Computed values

| compound | case | functional | remark | N 1s core-level binding energy (CLBE, from the surface's pre-adsorption vacuum level, aligned to one measured peak) [eV] | N 1s binding energy shift relative to the substrate peak [eV] |
|---|---|---|---|---|---|
| bare β-Si3N4 (10-10) surface | surface N atom (bonded to H and 2 Si; donating an H bond to N; level with the adsorbate-free surface's top heavy atom) beside reacted Hf(NMe2)4 (split into C6H17HfN3 (on N and Si), H (on N) and C2H6N (on Si)), coverage 0.76 per nm² | PBEsol ΔSCF on r2SCAN+rVV10 geometries | its lab check passed, but had no case like this; other products may be lower | 403.41 | -0.25 |